Calculated properties

- Pca2_1 Hf0.5Zr0.5O2 (011) slab in vacuum (8 cation layers), P ∥ c, alt. Hf/Zr planes, O swapped for 2 F on both sides, 3× per side per 37 Å²: r²SCAN+rVV10 (remark: not checked against measurements; includes the effect of the field from its faces' net charge; rough, as the bare film leaves this phase) energy change from the bare film (per O replaced by 2 F, taking up HF and giving off H2O, negative if favorable) -1.848 eV
- a free-standing (110) film of 6 cation layers cut from tetragonal (P42/nmc) HfO2, indexed on a 3.6 × 3.6 × 5.2 Å cell, with 2 HF taken up on each face per 26 Å² cell: HSE06 on r²SCAN+rVV10 geometries (remark: not checked against measurements; it may have no barrier to the lower form; the bare film was held to its symmetry; only metastable) energy change from the bare film (per HF taken up, negative if favorable) -2.290 eV
- a free-standing (011) film of 8 cation layers cut from polar orthorhombic (Pca21) ZrO2, polar axis c, with 2 × (OH⁻ added on the positive face and H⁺ added on the negative face) per 38 Å² cell: one-shot HSE06 on r²SCAN+rVV10 orbitals and geometries (remark: not checked against measurements; includes the effect of the field from its faces' net charge; rough, as the bare film leaves this phase) energy change from the bare film (per pair of charges put on the faces, taking up H2O, negative if favorable) -0.409 eV